Computed values

crystal; space group; system; method; theoretical Eg^dir [eV]
KMgCO3F; P-6m2; -; HSE06@PBE; 5.526
Ag5PS4Cl2; Amm2; +1.12% shear, axes [001] and [100]; PBE0@PBE; 3.643